First-principles data

CoSi2 (P-3m1)
functional: SCAN
density of states within about 0.2 eV of the Fermi level: 0.524 states/eV per atom

FeCoB2 (P21/m), +4.5% uniaxial strain along [001]
functional: GGA-PBEsol
density of states within about 0.2 eV of the Fermi level: 0.656 states/eV per atom
spin polarisation near the Fermi level: -64.80 %
largest spin moment on one atom: 1.103 μB
uniaxial stress, positive in tension: 10.60 GPa

NbSe2, 2D sheet
functional: PW91
density of states within about 0.2 eV of the Fermi level: 0.702 states/eV per atom

BaSiCS, 2D sheet
functional: GGA-PBEsol
density of states within about 0.2 eV of the Fermi level: 0.208 states/eV per atom